Calculated properties

Calculations on the reaction O-H* + Ta(NMe2)5 → O-Ta(NMe2)4* + HNMe2 (Ta(NMe2)5 = pentakis(dimethylamido)tantalum) at a full inhibitor layer of acetic acid (bound by AcOH + OH* → C2H3O2* + H2O; 0.7 per nm²) on methylated amorphous SiO2 (a model of SiOCH), with 2.8 Si-CH3 and 1.4 OH per nm² (1.45 nm² cell) with HSE06-D3(BJ)//r2SCAN+rVV10 (remark: not checked against measurements; one patch of a glass that a learned potential made; the slab may have a lower form) yield a transition-state energy relative to the separated reactants of 0.19 eV, an Ea from the adsorbed state of 0.96 eV, an ETS(inhibited) − ETS(uninhibited), each at its best site of 1.16 eV, a ΔE_rxn (separated reactants → adsorbed products) of -1.08 eV and a ΔE_rxn (separated reactants → separated products) of -0.94 eV.